DFT results

Compound  Symmetry  Functional  Energy above hull [meV/atom]  Density [g/cm³]  Formation energy with spin-orbit coupling [eV/atom]
CuRe2O8  P-1  r2SCAN+U+rVV10  0.0  5.61  -1.569